DFT results

| formula | space group | theory | remark | formation enthalpy [eV atom⁻¹] |
|---|---|---|---|---|
| MgTe3Zn2 | P3m1, trigonal | PET-MAD-S 1.6 (machine-learned potential) | - | -0.74 |
| MoNiRh | P63/mmc, hexagonal | HSE06 | doubtful | 0.11 |
| Ni5Al2 | R-3m | PBEsol | - | -0.40 |
| S4SnV | R3m, rhombohedral | LDA | doubtful: it relaxed to a cell whose proportions differ from the given one's by over 8% | -0.56 |
| MgCd3Sn2O8 | R-3m | PBEsol | - | -1.51 |
| S3Se3Sn2Ti | P3m1, trigonal | r²SCAN+D3(BJ) | - | -0.79 |
| Al5AsGaN5 | Cm, monoclinic | PBEsol | - | -0.98 |
| Ba2S3Sr | Immm, orthorhombic | WC | doubtful: it includes the strain energy of another functional's geometry | -2.15 |
| Ni2Si2Zr | I4/mmm, tetragonal | LDA | - | -0.92 |
| ordered Si0.5Ge0.125Sn0.375 | P2, monoclinic | r²SCAN+SOC | - | 0.14 |
| C2TaTi | P-6m2, hexagonal | WC | - | -0.13 |
| Cd2GeN4Si | I-4, tetragonal | r²SCAN | - | -0.41 |
| Hf2Ta3NbN6 | P-6m2 | HSE06 | doubtful: it includes the strain energy of another functional's geometry | -1.35 |
| C3Ti2V | Immm, orthorhombic | LDA | - | -0.79 |
| CoMnS2 | P-4m2, tetragonal | RPA@PBEsol | doubtful: it includes the strain energy of another functional's geometry | -0.51 |
| SnSrZn | P63/mmc, hexagonal | PET-OMAD-S (machine-learned potential) | - | -0.55 |
| Ag3GeY | P4mm, tetragonal | AM05 | - | -0.25 |
| KLi3TiS4 | P-43m | PET-MAD-S 1.6+D3(BJ) (machine-learned potential) | - | -1.60 |
| CMgNi2Rh | P4/mmm, tetragonal | PBEsol | - | -0.21 |
| Ag2CdS4Si | I-42m, tetragonal | r²SCAN | - | -0.58 |
| Pb2Se3Zn | P-3m1, trigonal | SevenNet-l3i5 (machine-learned potential) | - | -0.48 |
| Ge8PbSn3 | P3m1, trigonal | AM05 | - | 0.11 |
| Ge3Si5Ti2W2 | P4mm, tetragonal | vdW-DF3-opt1 | - | -0.27 |
| Ag2BGaSSe3 | P1, triclinic | r²SCAN | - | -0.38 |